ordered YTe₀.₅S₀.₅ in R3m by r2SCAN+rVV10 => average volume per atom 24.7 Å³/atom
CoPt(NH₃)₄(C₂O₄)₂·4H₂O in I222 by r2SCAN+U+rVV10 => average volume per atom 9.0 Å³/atom
RhLa₂ in Cmcm by DFT-r2SCAN => average volume per atom 29.2 Å³/atom
Y3AuZn3 in Imm2 by DFT-r2SCAN => average volume per atom 22.4 Å³/atom
K3CmBr6 in P21/c by r2SCAN+rVV10 => average volume per atom 35.2 Å³/atom
CrMn6GaN2 in P4/mmm by DFT-r2SCAN => average volume per atom 12.6 Å³/atom
Hf9Mo4As in P63/mmc by DFT-r2SCAN => average volume per atom 20.1 Å³/atom
MnCdCs₂Br₆ in R3̄m by r2SCAN+U+rVV10 => average volume per atom 32.6 Å³/atom
NpSbS in P4/nmm by DFT-r2SCAN => average volume per atom 24.9 Å³/atom
BiIn₅Mg₄ in Pmmm by DFT-r2SCAN => average volume per atom 24.3 Å³/atom
Zr₃Hf₃GeSb₂ in P6̄2m by DFT-r2SCAN => average volume per atom 21.5 Å³/atom
GaCo₂Ca in Pmma by DFT-r2SCAN => average volume per atom 17.0 Å³/atom